Relaxed structures from a DFT study of these cases:
- the reaction AlCl3(CO)* + CO(g) → AlCl3(CO)2* at a top Al atom (originally bonded to 3 O) on bare α-Al2O3(0001)
- the reaction AlCl3(CO)2* + 3 H* (on O) → Al vacancy holding 3 H + AlCl3(CO)2(g) at a top Al atom (originally bonded to 3 O) on bare α-Al2O3(0001)
- the reaction Al* + 3 HCl(g) + 2 CO(g) → Al vacancy holding 3 H + AlCl3(CO)2(g) at a top Al atom (originally bonded to 3 O) on bare α-Al2O3(0001)
- the etch reaction 1/2 Al2O3(s) + 3 HCl(g) + 2 CO(g) → AlCl3(CO)2(g) + 1.5 H2O(g) of bulk Al2O3 (R-3c)
- a top Al atom (originally bonded to 3 O) carrying 3 Cl and 1 CO (the surface has 3 H on its O atoms) on bare α-Al2O3(0001)
- a top Al atom (originally bonded to 3 O) carrying 3 Cl and 2 CO (the surface has 3 H on its O atoms) on bare α-Al2O3(0001)

They can include metastable forms and reference structures, such as a clean host or a free molecule. Learned potentials proposed many of the starting structures, and made any amorphous part.

A slab (Al56C2Cl3H3O86), relaxed in r2SCAN+rVV10 with the first 35 atoms held:
150
Lattice="12.5758 0 0 -6.2879 10.891 0 0 0 27.5" pbc="T T F"
Al 0.001 0 6
Al 8.085 1.556 6
Al 3.594 3.112 6
Al -0.897 4.668 6
Al 7.187 6.224 6
Al 2.696 7.78 6
Al -1.796 9.335 6
O 11.002 0.59 6.137
O 1.299 1.069 6.137
O 3.871 1.453 6.137
O 6.511 2.146 6.137
O 9.383 2.625 6.137
O -0.621 3.009 6.137
O 2.019 3.702 6.137
O 4.892 4.181 6.137
O 7.464 4.565 6.137
O -2.472 5.258 6.137
O 0.401 5.737 6.137
O 2.972 6.121 6.137
O 5.612 6.814 6.137
O -4.091 7.293 6.137
O -1.519 7.677 6.137
O 1.121 8.369 6.137
O 3.994 8.848 6.137
O 6.565 9.233 6.137
O -3.37 9.925 6.137
O -0.498 10.404 6.137
O 2.074 10.789 6.137
Al 5.391 1.038 7.002
Al 0.899 2.594 7.002
Al 8.984 4.149 7.002
Al 4.492 5.705 7.002
Al 0.001 7.261 7.002
Al -4.491 8.817 7.002
Al 3.594 10.373 7.002
Al 2.695 0.518 7.281
Al 10.782 2.076 7.284
Al 6.288 3.63 7.282
Al 1.796 5.186 7.284
Al -2.693 6.74 7.28
Al 5.388 8.299 7.283
Al 0.899 9.854 7.284
O 4.272 0.063 8.283
O 6.793 0.565 8.289
O 9.594 0.932 8.283
O -0.22 1.618 8.28
O 2.299 2.107 8.276
O 5.102 2.488 8.274
O 7.867 3.179 8.284
O 10.382 3.672 8.279
O 0.611 4.046 8.28
O 3.388 4.731 8.282
O 5.891 5.225 8.286
O 8.701 5.608 8.278
O -1.109 6.284 8.279
O 1.402 6.784 8.279
O 4.204 7.161 8.28
O 6.972 7.844 8.275
O -3.088 8.337 8.279
O -0.286 8.708 8.274
O 2.477 9.399 8.283
O 4.996 9.898 8.291
O -4.781 10.262 8.277
Al 3.588 3.103 9.15
Al 0.006 0.003 9.182
Al 8.09 1.564 9.172
Al -0.896 4.666 9.175
Al 7.186 6.232 9.159
Al 2.695 7.777 9.176
Al -1.79 9.333 9.166
Al 5.393 1.029 9.605
Al 0.89 2.594 9.607
Al 9.006 4.151 9.607
Al 4.484 5.71 9.602
Al 0.005 7.255 9.577
Al -4.497 8.814 9.564
Al 3.586 10.377 9.582
O 1.096 0.954 10.449
O 2.208 3.605 10.433
O 7.493 4.814 10.447
O 8.361 0.116 10.485
O 11.165 0.483 10.499
O 3.908 1.673 10.49
O 6.659 2.067 10.487
O 9.177 2.523 10.471
O -0.636 3.222 10.465
O 4.728 4.042 10.49
O -2.281 5.143 10.469
O 0.216 5.645 10.491
O 2.971 6.333 10.464
O 5.791 6.706 10.46
O 8.297 7.206 10.483
O -1.506 7.868 10.476
O 1.281 8.256 10.484
O 3.8 8.767 10.478
O 6.586 9.424 10.5
O -3.214 9.796 10.473
O -0.689 10.284 10.451
Al 6.349 3.711 11.322
Al 2.69 0.518 11.448
Al 10.765 2.082 11.449
Al -2.689 6.709 11.435
Al 1.793 5.169 11.472
Al 5.376 8.298 11.478
Al 0.874 9.874 11.472
Al 3.566 3.099 11.71
Al 7.149 6.216 11.748
Al -1.807 9.32 11.742
Al 0 0.05 11.785
Al 8.07 1.583 11.763
Al -0.917 4.655 11.765
Al 2.684 7.777 11.753
O 2.427 1.993 12.495
O 6.911 0.492 12.596
O 9.59 1.157 12.637
O 7.582 3.105 12.604
O 10.476 3.557 12.586
O 0.606 4.224 12.626
O 3.211 4.619 12.582
O 6.002 5.081 12.566
O 8.69 5.739 12.578
O -1.314 6.184 12.635
O 1.575 6.66 12.627
O 4.206 7.369 12.598
O 6.776 7.725 12.64
O -2.937 8.193 12.605
Al -4.511 8.824 12.605
O -0.291 8.923 12.63
O 2.275 9.315 12.614
O 5.165 9.801 12.623
O -4.772 10.489 12.622
O -2.213 10.841 12.572
O -0.38 1.584 12.667
H 8.292 3.764 12.711
Al -0.005 7.255 12.713
Al 3.582 10.38 12.72
Al 4.46 5.735 12.982
Al 5.353 0.895 13.148
Al 0.954 2.605 13.053
O 4.871 2.623 13.078
H 10.612 3.259 13.486
H 8.893 6.014 13.474
Al 4.443 3.088 14.754
C 6.608 3.604 15.058
Cl 2.204 2.806 15.245
Cl 4.366 5.388 15.234
Cl 5.18 0.904 15.414
O 7.619 3.951 15.408
C 4.44 3.143 17.041
O 4.333 3.117 18.159

A slab (Al56C2Cl3H3O86), relaxed in r2SCAN+rVV10 with the first 35 atoms held:
150
Lattice="12.5758 0 0 -6.2879 10.891 0 0 0 27.5" pbc="T T F"
Al 0.001 0 6
Al 8.085 1.556 6
Al 3.594 3.112 6
Al -0.897 4.668 6
Al 7.187 6.224 6
Al 2.696 7.78 6
Al -1.796 9.335 6
O 11.002 0.59 6.137
O 1.299 1.069 6.137
O 3.871 1.453 6.137
O 6.511 2.146 6.137
O 9.383 2.625 6.137
O -0.621 3.009 6.137
O 2.019 3.702 6.137
O 4.892 4.181 6.137
O 7.464 4.565 6.137
O -2.472 5.258 6.137
O 0.401 5.737 6.137
O 2.972 6.121 6.137
O 5.612 6.814 6.137
O -4.091 7.293 6.137
O -1.519 7.677 6.137
O 1.121 8.369 6.137
O 3.994 8.848 6.137
O 6.565 9.233 6.137
O -3.37 9.925 6.137
O -0.498 10.404 6.137
O 2.074 10.789 6.137
Al 5.391 1.038 7.002
Al 0.899 2.594 7.002
Al 8.984 4.149 7.002
Al 4.492 5.705 7.002
Al 0.001 7.261 7.002
Al -4.491 8.817 7.002
Al 3.594 10.373 7.002
Al 2.695 0.52 7.282
Al 10.78 2.077 7.283
Al 6.29 3.632 7.285
Al 1.797 5.185 7.282
Al -2.696 6.739 7.284
Al 5.393 8.298 7.283
Al 0.899 9.855 7.275
O 4.275 0.068 8.273
O 6.791 0.564 8.277
O 9.598 0.93 8.271
O -0.21 1.616 8.276
O 2.298 2.122 8.278
O 5.105 2.495 8.284
O 7.864 3.181 8.28
O 10.387 3.671 8.285
O 0.609 4.043 8.277
O 3.375 4.728 8.289
O 5.89 5.231 8.286
O 8.699 5.6 8.286
O -1.115 6.289 8.282
O 1.403 6.78 8.277
O 4.209 7.157 8.28
O 6.971 7.84 8.287
O -3.091 8.335 8.278
O -0.288 8.712 8.278
O 2.484 9.394 8.278
O 4.996 9.888 8.281
O -4.778 10.271 8.286
Al -1.808 9.337 9.149
Al 8.09 1.571 9.151
Al 3.59 3.11 9.182
Al -0.899 4.667 9.178
Al 7.191 6.219 9.181
Al 2.705 7.771 9.155
Al -6.286 10.889 9.176
Al 5.382 1.065 9.596
Al 0.894 2.595 9.559
Al 8.981 4.156 9.633
Al 4.497 5.702 9.591
Al -0.008 7.238 9.591
Al -4.497 8.812 9.602
Al 3.617 10.368 9.589
O 8.365 0.108 10.432
O 11.196 0.475 10.445
O 9.198 2.508 10.446
O 1.306 8.266 10.434
O -0.683 10.299 10.433
O 1.117 0.999 10.495
O 3.869 1.677 10.452
O 6.697 2.011 10.497
O -0.607 3.202 10.485
O 2.161 3.581 10.504
O 4.707 4.085 10.491
O 7.462 4.785 10.485
O -2.278 5.149 10.482
O 0.205 5.627 10.458
O 2.981 6.332 10.471
O 5.775 6.71 10.497
O 8.309 7.187 10.479
O -1.49 7.903 10.496
O 3.785 8.759 10.501
O 6.565 9.443 10.481
O -3.184 9.813 10.459
Al 0.899 9.861 11.184
Al 10.76 2.043 11.419
Al 2.718 0.519 11.465
Al 6.307 3.629 11.501
Al 1.769 5.201 11.474
Al -2.672 6.747 11.456
Al 5.387 8.311 11.5
Al 8.112 1.565 11.735
Al 2.684 7.781 11.736
Al -1.798 9.341 11.734
Al 3.621 3.104 11.769
Al -0.94 4.695 11.768
Al 7.186 6.212 11.763
Al 6.276 10.883 11.763
Al 0.912 2.596 12.54
O 9.615 1.089 12.554
O -0.412 1.532 12.616
O 2.494 1.996 12.621
O 5.136 2.668 12.631
O 7.681 3.054 12.628
O 10.493 3.537 12.579
O 0.587 4.261 12.626
O 3.183 4.642 12.614
O 6.057 5.123 12.639
O 8.733 5.772 12.577
O 1.536 6.7 12.559
O 4.187 7.383 12.644
O 6.809 7.752 12.637
O -2.904 8.238 12.632
O 5.148 9.79 12.644
O -4.759 10.472 12.598
O -2.153 10.873 12.563
O 6.953 0.384 12.659
H 8.429 3.662 12.729
O -1.293 6.222 12.652
O -0.208 8.941 12.66
O 2.242 9.354 12.663
Al 4.479 5.716 12.755
Al -4.48 8.832 12.903
Al 5.345 1.055 13.125
Al 0.009 7.212 13.124
Al 3.633 10.401 13.125
H 10.677 3.234 13.471
H 8.936 5.898 13.503
Al 0.896 9.86 13.859
O -4.329 9.008 15.021
Cl 5.703 0.264 15.212
Cl 0.485 7.918 15.215
Cl 2.772 10.47 15.214
C -4.07 9.383 16.058
C 0.88 9.638 18.293
O 1.887 9.205 18.551

A slab (Al56C2Cl3H3O86), relaxed in r2SCAN+rVV10 with the first 35 atoms held:
150
Lattice="12.5758 0 0 -6.2879 10.891 0 0 0 27.5" pbc="T T F"
Al 0.001 0 6
Al 8.085 1.556 6
Al 3.594 3.112 6
Al -0.897 4.668 6
Al 7.187 6.224 6
Al 2.696 7.78 6
Al -1.796 9.335 6
O 11.002 0.59 6.137
O 1.299 1.069 6.137
O 3.871 1.453 6.137
O 6.511 2.146 6.137
O 9.383 2.625 6.137
O -0.621 3.009 6.137
O 2.019 3.702 6.137
O 4.892 4.181 6.137
O 7.464 4.565 6.137
O -2.472 5.258 6.137
O 0.401 5.737 6.137
O 2.972 6.121 6.137
O 5.612 6.814 6.137
O -4.091 7.293 6.137
O -1.519 7.677 6.137
O 1.121 8.369 6.137
O 3.994 8.848 6.137
O 6.565 9.233 6.137
O -3.37 9.925 6.137
O -0.498 10.404 6.137
O 2.074 10.789 6.137
Al 5.391 1.038 7.002
Al 0.899 2.594 7.002
Al 8.984 4.149 7.002
Al 4.492 5.705 7.002
Al 0.001 7.261 7.002
Al -4.491 8.817 7.002
Al 3.594 10.373 7.002
Al 2.698 0.514 7.283
Al 10.775 2.076 7.281
Al 6.29 3.631 7.286
Al 1.801 5.191 7.284
Al -2.694 6.743 7.282
Al 5.387 8.296 7.283
Al 0.898 9.854 7.285
O 4.271 0.072 8.285
O 6.793 0.563 8.282
O 9.595 0.93 8.274
O -0.209 1.61 8.285
O 2.304 2.113 8.292
O 5.101 2.486 8.284
O 7.877 3.177 8.274
O 10.405 3.668 8.293
O 0.611 4.041 8.28
O 3.373 4.714 8.307
O 5.885 5.225 8.283
O 8.709 5.608 8.273
O -1.111 6.29 8.274
O 1.401 6.783 8.274
O 4.198 7.152 8.277
O 6.972 7.854 8.274
O -3.092 8.35 8.274
O -0.288 8.711 8.273
O 2.475 9.395 8.282
O 4.987 9.889 8.277
O -4.79 10.288 8.296
Al 8.092 1.562 9.167
Al 3.609 3.093 9.197
Al -0.888 4.693 9.184
Al 7.193 6.239 9.162
Al 2.69 7.771 9.177
Al -1.795 9.339 9.167
Al 6.257 10.873 9.188
Al 0.899 2.593 9.501
Al 5.399 1.027 9.615
Al 9.012 4.151 9.61
Al 4.486 5.711 9.611
Al 0 7.267 9.586
Al -4.491 8.825 9.59
Al 3.571 10.362 9.584
O 7.486 4.812 10.407
O -0.683 10.285 10.449
O 8.356 0.111 10.476
O 11.158 0.464 10.467
O 3.919 1.679 10.538
O 6.675 2.068 10.464
O 9.188 2.515 10.46
O -0.562 3.178 10.515
O 2.143 3.544 10.526
O 4.71 4.032 10.5
O -2.26 5.13 10.475
O 0.219 5.648 10.466
O 2.964 6.323 10.466
O 5.797 6.71 10.452
O 8.302 7.21 10.473
O -1.515 7.879 10.47
O 1.286 8.256 10.482
O 3.801 8.75 10.472
O 6.572 9.46 10.486
O -3.205 9.825 10.466
O 1.115 1.057 10.555
Al 6.361 3.718 11.304
Al 2.722 0.505 11.518
Al 10.725 2.057 11.463
Al 1.802 5.198 11.506
Al -2.696 6.729 11.473
Al 5.379 8.275 11.477
Al 0.88 9.87 11.469
Al -1.803 9.323 11.732
Al 8.057 1.574 11.757
Al 3.633 3.085 11.823
Al -0.911 4.7 11.78
Al 7.178 6.2 11.756
Al 2.696 7.776 11.756
Al 6.259 10.882 11.802
Al 0.874 2.583 12.15
O 7.624 3.133 12.506
O 6.007 5.074 12.537
O 6.918 0.476 12.597
O 9.567 1.145 12.638
O -0.436 1.547 12.59
O 2.444 2.009 12.624
O 10.491 3.577 12.585
O 0.619 4.233 12.585
O 3.23 4.635 12.596
O 8.711 5.798 12.586
O -1.292 6.214 12.632
O 1.579 6.676 12.642
O 4.213 7.35 12.597
O 6.782 7.724 12.626
O -2.925 8.219 12.608
O -0.289 8.936 12.631
O 2.277 9.307 12.618
O 5.14 9.77 12.635
O -4.78 10.459 12.63
O -2.197 10.835 12.587
H 8.95 4.867 12.706
Al 0.006 7.279 12.782
Al -4.498 8.8 12.774
Al 3.57 10.376 12.78
Al 4.489 5.728 13.034
O 4.99 2.614 13.128
Al 5.375 0.857 13.205
H 7.511 3.3 13.449
H -1.883 3.287 13.478
Al 4.947 3.103 14.874
C 2.786 2.883 14.953
O 1.717 2.875 15.303
Cl 4.446 5.371 15.262
Cl 5.06 0.751 15.428
Cl 7.025 3.384 15.525
C 4.665 3.103 17.131
O 4.743 3.096 18.251
